Computed values

Calculations on a (010)-oriented film of Ba$_2$Ag$_2$Sn (slab thickness of about 13 Å, surface indexed in the ordered cell) with HSE12 yield a theoretical VBM–CBM gap of 0.00 eV. Calculations on Ir$_4$BiAs$_3$S$_4$ (space group R3, no. 146) with GW (G₀W₀@r2SCAN) yield a theoretical VBM–CBM gap of 1.71 eV. With hybrid DFT (HSE06), we obtain for a (101)-oriented HfPd$_4$Zn$_5$ surface (space group P4/mmm, no. 123) (12.1 Å slab) a theoretical VBM–CBM gap of 0.00 eV. With hybrid DFT (HSE06), we obtain for a (100)-oriented film of NiAgZn$_4$ (approximately 13 Å in thickness, {001}-oriented in the parent tetragonal frame, copper in place of the outermost zinc) a theoretical VBM–CBM gap of 0.00 eV. Calculations on YGa$_3$Cu$_4$O$_8$ (space group C2/m, no. 12) with DFT (r2SCAN) yield a theoretical VBM–CBM gap of 1.19 eV. Calculations on Mn$_2$Fe$_3$Pd$_3$Ni$_2$ (space group P4mm, no. 99) with HSEsol (remark: not the ground state) yield a theoretical VBM–CBM gap of 0.00 eV. Calculations on BaPbSr2Hf2S8 (space group Amm2) with hybrid DFT (HSE06) yield a theoretical VBM–CBM gap of 1.61 eV. With HSE03, we obtain for VNi$_7$ (space group Amm2, no. 38) a theoretical VBM–CBM gap of 0.00 eV. With HSE03, we obtain for Mg$_3$YSc$_3$ (space group P6$_3$/m, no. 176) a theoretical VBM–CBM gap of 0.00 eV. With DFT (r2SCAN), we obtain for a (10$\bar{1}$0)-oriented Hf$_2$AsP surface (space group R$\bar{3}$m, no. 166) (6.4 Å slab) a theoretical VBM–CBM gap of 0.00 eV. Calculations on a (100)-oriented TaRh$_2$Al surface (space group I4/mmm, no. 139) (6.1 Å slab) with DFT (PBEsol) yield a theoretical VBM–CBM gap of 0.00 eV. With optB88-vdW, we obtain for K$_3$Ag$_5$F$_8$ (space group Amm2, no. 38) a theoretical VBM–CBM gap of 0.92 eV.